First-principles data

non-crystalline InGaZnO4 formed by cooling at 270 kelvin per picosecond, Zn atom (bonded to 4 O; 2.77 Å from the defect) at an O vacancy holding one H (charge +1; as H on metal; the missing O was bonded to 1 Ga and 3 Zn; nearest metals Ga at 1.8 Å, Zn at 2.1 Å, Zn at 2.3 Å, Zn at 2.8 Å and Zn at 2.9 Å); DFT (r2SCAN) (remark: not checked against measurements; a learned potential made the glass; without the cell's charged background, about 0.2 eV higher per unit of positive charge; with the core hole its sign may differ); initial-state Zn 1s core-level shift (CLS) from the mean Zn binding energy in the defect-free film 0.65 eV; initial-state chemical shift of the Zn 1s XPS binding energy from the same atom's defect-free value 0.55 eV